* 2H-Se2Ta: r2SCAN+rVV10 shear modulus 29.7 GPa, E 73.4 GPa, Poisson coefficient 0.24, D_calc 8.43 g/cm³, B 34.3 GPa, universal elastic anisotropy index 4.4; vs experiment: density = 8.669 g/cm³ (2H); Se2Ta (phase not stated): bulk modulus = 44 GPa